First-principles data

Q: What does rev-vdW-DF2//r2SCAN+rVV10 give for the etch step (*Si)SiI3 + HCl(g) → *SiH + SiI3Cl(g) (HCl breaking the last Si-Si back bond) on Si(111), with one H on each top Si atom (1.15 nm² cell) (remark: r2SCAN+rVV10 missed its lab check on barriers; a lower path may exist)?
A: The intrinsic activation barrier (referenced to the adsorbed reactants) is 2.16 eV, the transition-state energy relative to the separated reactants is 1.92 eV, the reverse activation energy relative to the adsorbed products is 2.60 eV and the overall activation barrier including desorption (largest uphill energy difference from any state to a later one) is 2.16 eV.

Q: What does r2SCAN+rVV10 give for layered hexagonal (held flat) GaN with Li on 2.08% of the cation sites and Zr on 4.17% of the cation sites (stress-free, one quasi-random Ga45Zr2LiN48 cell)?
A: The effective coordination number (ECN) of Ga is 3.5, the average bond length l_av of Ga is 1.941 Å, the effective coordination number (ECN) of Zr is 4.3, the average bond length l_av of Zr is 2.082 Å, the effective coordination number (ECN) of Li is 3.4 and the average bond length l_av of Li is 2.015 Å.

Task: estimate the LAK on r2SCAN geometries result for an O atom (bonded to 1 In and 3 Zn at 1.97 to 2.14 Å) in amorphous In-Ga-Zn oxide (In:Ga:Zn = 3:1:2) (defect-free, quenched sample 7) (remark: such values missed their lab check; a learned potential made the glass; the sign means little, as η is near 1).
Answer: ¹⁷O C_Q 2.00 MHz

Q: What does r2SCAN+rVV10 give for a cluster of 6 Pt atoms on the bare TaC(100) surface (putative global minimum, unreacted with the surface) (remark: this method missed its lab check; a larger cell may hold a lower, longer shape)?
A: The energy to remove one atom from the cluster as an isolated adatom is 0.67 eV.

Q: What does r2SCAN give for the 180° DW on (10-10) in wurtzite-type BN (m-plane IDB*, -4% basal-plane biaxial strain) (remark: not checked against measurements; the path didn't fully converge)?
A: The areal energy barrier for rigid domain-wall motion by one step is 1752.5 mJ/m².

Q: What does LAK on r2SCAN geometries give for an In atom (bonded to 6 O at 2.06 to 2.49 Å) in amorphous In-Ga-Zn-O (In:Ga:Zn = 1:1:2) (melt-quench model no. 2, without defects) (remark: such values missed their lab check, which had only other elements; a learned potential made the glass)?
A: The C_Q (e²qQ/h) of ¹¹⁵In is 387 MHz.

Task: estimate the CCSD(T)//ωB97X-D3(BJ) result for the gas-phase dissociation MeCpH → C6H7 (SMILES [CH2]C1=CC=CC1) + H (parent molecule: 1-methylcyclopentadiene) (remark: not checked against measurements).
Answer: dissociation energy at 0 K 3.51 eV

Q: What does LDA give for polar orthorhombic (Pca21) Hf0.5Zr0.5O2 with Al on 6.25% of the cation sites and compensating vacancies on 1.56% of the O sites ((001) film, -3% biaxial strain, Hf15Zr15Al2O63 SQS cell, single domain, axis 1 = long axis, axis 3 ∥ P (fluorite reference)) (remark: not checked against measurements)?
A: The effective piezoelectric coefficient d33,f of a clamped film along the film normal is -0.57 pm/V.

Q: What does ωB97M-V//r2SCAN+rVV10 give for H2 adsorbed on a full inhibitor layer of benzotriazole (bound by benzotriazole + OH* → C6H4N3* + H2O; 2.1 per nm²) on amorphous SiO2 with 4.1×10¹⁴ OH/cm² (1.45 nm² of surface per supercell) (remark: r2SCAN+rVV10 missed its lab check on layers' densities and losses; one patch of a glass that a learned potential made; the slab has a lower form)?
A: The adsorption energy for molecular (undissociated) adsorption, negative if favorable is -0.09 eV.

Task: estimate the PBEsol result for Al,Ga-codoped polar orthorhombic (Pca2_1) Hf0.5Zr0.5O2 with Al on 3.12% and Ga on 3.12% of the cation sites and compensating vacancies on 1.56% of the O sites (unstressed, disorder represented by a single Hf15Zr15AlGaO63 quasirandom cell) (remark: not checked against measurements).
Answer: polycrystalline bulk modulus in the Hill approximation 193 GPa and isotropic aggregate shear modulus, (G_V + G_R)/2 84 GPa

Task: estimate the HSE06 (relaxed in HSE06) result for interstitial O in non-crystalline InGaZnO4 (peroxide site, bond lengths at q = 0: O(1)–Ga 1.88 Å, O(1)–Zn 1.98 Å, O(2)–Zn 2.02 Å, O(2)–In 2.45 Å) (remark: a learned potential made the glass; not checked against measurements, and a related check on crystals missed; one site in one model; includes a lasting rearrangement of the glass).
Answer: (0/-1) acceptor level below the conduction band 0.94 eV, (-1/-2) double acceptor level below the conduction band 1.47 eV, (0/-2) transition level above the valence band 1.42 eV, (0/-1) acceptor level above the valence band 1.69 eV and (-1/-2) double acceptor level above the valence band 1.16 eV

Q: What does RPBE//r2SCAN+rVV10 give for the reaction H(g) + Cl* → HCl(g) (abstraction by a radical) at a surface Ge atom on Cl-terminated Ge(001)-(2×1) (slab model with a 2.56 nm² lateral cell) (remark: not checked against measurements)?
A: The reactant adsorption energy (negative if bound) is 0.08 eV, the reaction energy from separated reactants to separated products is -1.28 eV, the reaction energy to the adsorbed product state, referenced to the separated reactants, before desorption is -1.27 eV and the E_des of the gaseous product is -0.01 eV.

Q: What does ωB97M-V//ωB97X-D3(BJ) give for the gas-phase bond fission of BCl3 yielding BCl2 + Cl (remark: not checked against measurements)?
A: The dissociation energy at 0 K is 5.17 eV.

Q: What does r2SCAN give for an O atom (bonded to 4 In; 3.88 Å from the defect) at an O vacancy (charge +2; the missing O was bonded to 3 In; nearest metals In at 2.4 Å, In at 2.6 Å, In at 2.8 Å, In at 3.8 Å and In at 3.9 Å) in amorphous form of In2O3 (remark: not checked against measurements; a learned potential made the glass; without the cell's charged background, about 0.2 eV higher per unit of positive charge; with the core hole its sign may differ)?
A: The O 1s binding energy shift in the initial-state approximation, relative to the O mean in the pristine film is 0.85 eV and the initial-state oxygen 1s core-electron binding energy minus that of the same atom without the defect is 0.15 eV.

Task: estimate the r2SCAN on r2SCAN+rVV10 geometries result for an O atom (bonded to Mo, and to Ru of the surface) of intact adsorbed MoOCl4 on O-precovered Ru(0001) (0.25 ML, hcp sites, 2×2) (θ = 0.99 nm⁻²) (remark: at best metastable, as a reacted form is lower).
Answer: O Bader charge (ground state) -0.85 e, Bader charge of O with the core hole (hole charge included) -0.63 e and number of electrons gained by the adsorbate on core-hole formation from Bader analysis, which overestimates the charge transfer 0.85

Q: What does PBEsol on HSE06 geometries give for Cr on Si's site in 4H-SiC (space group P63mc) (4H polytype, charge -2, spin 2, on the quasi-cubic site of Si, about C3v symmetry, nucleus: Cr with 4 C at 2.05 to 2.07 Å, part of the defect and with the most spin) (remark: not checked against measurements)?
A: The C_Q(⁵³Cr) is -31.3 MHz.

Q: What does transition-state theory on r2SCAN+rVV10 give for the reaction N-H* + Ru(EtCp)(dmpd) → N-Ru(dmpd)* + EtCpH (Ru(EtCp)(dmpd) = (2,4-dimethylpentadienyl)(ethylcyclopentadienyl)ruthenium) at a full inhibitor layer of acetic acid (bound by AcOH + NH2* → C2H3O2* + NH3; 4.3 per nm²) on amorphous Si3N4 with 4.3 NH2 and 4.3 NH per nm² (1.16 nm² cell, gas at 10 Pa) (remark: not checked against measurements; a spectator ligand has slipped on or left its metal; its edge-sharing tetrahedra may be unusually reactive; one patch of a glass that a learned potential made; the slab has a lower form; with estimated vibrations)?
A: The log10 of the first-order pre-exponential factor for reaction of the adsorbed species in s⁻¹ at 250 °C is 12.4 and the log10 k_fwd (k_fwd in s⁻¹, adsorbed reactant) at 250 °C is -19.6.

Q: What does r2SCAN+rVV10 give for polar orthorhombic (Pca21) ZrO2 with Ba on 3.12% of the cation sites and compensating vacancies on 1.56% of the O sites ((001) film, -2% biaxial strain, Zr31BaO63 SQS cell, homogeneous polarization switching via Pbcm with O crossing the cation planes)?
A: The mean anion displacement between the two polarization states, relative to the cations is 0.652 Å and the effective charge per anion over the polarisation reversal path is -1.97 e.

Task: estimate the optB88-vdW//r2SCAN+rVV10 result for the reaction RuO3(OH)* + H2 → (RuO3(OH)·H2)* (with its H-H bond parted) on AlN(0001), with NH2 on three in four of the top Al atoms and NH3 on the rest, carrying the product of N-H* + RuO4 → N-RuO3(OH)* (1.00 nm² cell) (remark: not checked against measurements; a structure isn't fully relaxed; the polar slab has an unscreened field; the reference surface relaxed to a lower form; the surface rearranged as it relaxed).
Answer: reaction energy before product desorption, relative to the separated reactants, with the surface annealed -2.01 eV

Q: What does HSE06 give for Sb on Cd's site in zinc-blende CdS (space group F-43m) (remark: a further charge may be stable)?
A: The highest stable charge q is 3 e and the lowest stable charge state is 0.00 e.

Task: estimate the r2SCAN with HSE06 band edges result for Cu at an interstitial site (Cu_i) in alpha-aluminium oxide (space group R-3c, rhombohedral) (remark: a lower state may be missing; less sure for a partly filled d or f shell; an unsure finite-size correction; the host's gap may be too narrow).
Answer: (+3/+2) triple donor level above the valence band 1.26 eV and (+3/+2) triple donor level below the conduction band 6.85 eV

Q: What does RPBE//rev-vdW-DF2 give for the reaction Ir(CH2CHCH2)(CH2CCH2)* → Ir(CH2CHCH2)* + CH2CCH2* on Ir(211)?
A: The transition-state energy relative to the adsorbed reactant is 0.75 eV.

Q: What does a collision-limit estimate on ωB97M(2)//PBE0-D3(BJ) give for the gas-phase reaction TaF4(OEt) → TaF4 + OEt (remark: not checked against measurements)?
A: The upper bound on log10(k∞/s⁻¹) at 200 °C is -30.3, the upper bound on log10(k∞/s⁻¹) at 300 °C is -21.6 and the upper bound on log10(k∞/s⁻¹) at 400 °C is -15.5.

Task: estimate the harmonic transition-state theory on r2SCAN+rVV10//rev-vdW-DF2 result for dissociation of adsorbed SiHCl into SiCl* and H* on Si-terminated t-MoSi2(112) (tetragonal) (remark: the same calculation in rev-vdW-DF2 missed its lab check on barriers; the surface itself rearranges; the barrier may be too low, as DFT didn't follow the whole path).
Answer: log₁₀(k_−1/s⁻¹), reverse step, per site with θ = 1 for each reacting adsorbate, T = 300 °C 5.5